Within HSE06, a H atom occupying an O lattice site in cubic yttrium oxide in Ia-3 is found to have a distance between H and its nearest neighbor Y in the +1 charge state of 2.35 Å, an off-center displacement of H (charge state +1) of 0.03 Å, a distance between H and its nearest neighbor Y in the -1 charge state of 2.28 Å and an off-center displacement of H (charge state -1) of 2.32 Å.